DFT results

We ran r²SCAN+rVV10 on TiNiBi (Pmma) and found that its Drude plasma energy ħΩ_p is 4.35 eV, its rms electron group velocity at EF is 5.13 ×10⁵ m/s, its product of electrical resistivity ρ and carrier mean free path λ is 14.7 ×10⁻¹⁶ Ω m², its lowest Drude plasma frequency is 1.44 eV, its maximum plasma frequency is 6.36 eV and its ρλ along the most favorable axis is 7.74 ×10⁻¹⁶ Ω m².

When GaRh9Nb2 (P4/mmm, tetragonal) is calculated with r²SCAN, the Drude plasma energy ħΩ_p is 4.86 eV, the rms electron group velocity at EF is 4.58 ×10⁵ m/s, the product of electrical resistivity ρ and carrier mean free path λ is 10.0 ×10⁻¹⁶ Ω m², the lowest Drude plasma frequency is 4.09 eV, the maximum plasma frequency is 5.20 eV and the ρλ along the most favorable axis is 8.92 ×10⁻¹⁶ Ω m².